Calculated properties

1. InGaAs2 (P3m1): PBE bulk modulus 54 GPa
2. NbCo2Cu (P3m1): PBEsol density 9.044 g/cm³, mean distance to the nearest neighbour 2.479 Å, lattice constant a 2.620 Å, lattice constant c 8.470 Å, mean distance from the Nb site to its 12 nearest neighbours 2.688 Å
3. 1T-TiSe2 (P-3m1): LDA density of states within about 0.2 eV of the Fermi level 0.320 states/eV per atom, mean Fermi velocity 4.525 10⁵ m/s
4. ordered Zr0.5Hf0.5N (P-6m2): PBE (remark: without LO-TO splitting) highest zone-center phonon frequency 630 cm-1
5. Mg4TiSiO8 (F-43m): r2SCAN hole mass (harmonic mean over directions) 2.305 m_e, shear modulus (Hill average) 100.0 GPa, Young's modulus (Hill average) 252.1 GPa, elastic constant C11 290.9 GPa, elastic constant C12 117.5 GPa
6. NaCu3O2 (sodium copper oxide) (R-3m): GW (G0W0 from LDA) calculated band gap 2.49 eV
7. O5Pb2Te (C2/c): PBE (remark: doubtful: it includes the strain energy of another functional's geometry) formation energy -0.97 eV/atom
8. MnFePt (Fmm2): PBE longest distance from Fe to its first shell of neighbours 2.695 Å